First-principles data

Formula, Space group, Theory, Remark, Hole effective mass (harmonic mean over directions) [m₀]
WMoTe4, P-6m2, DFT (PBE), doubtful, 1.385
Sc3Ga3WO12, No. 146, DFT (PBE), doubtful, 2.791